Simulation summary

| Crystal | Symmetry | Case | Theory | Remark | Result |
|---|---|---|---|---|---|
| CrIn<sub>2</sub>O<sub>8</sub>Te (010) surface | Cmmm | 3.4 Å film | r²SCAN+rVV10 | doubtful: it includes the strain energy of another functional's geometry | surface energy 1.1 J/m2 |
| CsH<sub>3</sub>Mg | R-3m | O<sub>H</sub> (site 1 of 2), 11.1% O | PBEsol+SOC | - | net spin moment of the cell 0.974 μB; largest spin moment on one atom 0.228 μB; largest orbital moment on one atom, in size 0.003 μB |
| ordered TiIrSi<sub>0.25</sub>Ge<sub>0.75</sub> | Pm | - | SevenNet-l3i5 (machine-learned potential) | - | volume 15 Å³/atom |
| Ni<sub>3</sub>RhTa<sub>2</sub> | Amm2 | - | DFT (r2SCAN) | doubtful: the cell and its end members may not have kept one structure | energy of mixing from TaRh2 and TaNi2 in the Immm structure -11.09 meV/atom |
| LaNiP<sub>2</sub>V (100) surface | I-4m2 | 7.6 Å film | vdW-DF | - | work function 3.4 eV |
| Al<sub>3</sub>CuPt<sub>4</sub>Sr<sub>2</sub> | P-4m2 | Al<sub>Pt</sub> (q = 0) (site 2 of 3), 30-atom cell | hybrid DFT (HSE06) | - | density of states within about 0.4 eV of the Fermi level 0.337 states/eV per atom |
| PbSSeSn (010) surface | P2<sub>1</sub>/m | 8.4 Å film | HSE12s | - | calculated band gap 1.7 eV |
| AlMo<sub>2</sub>N<sub>4</sub>W (11-20) surface | P3m1 | 4.4 Å film | hybrid DFT (HSE06) | doubtful: a missing or small moment may come from starting with too little spin, or none | calculated band gap 0.0 eV |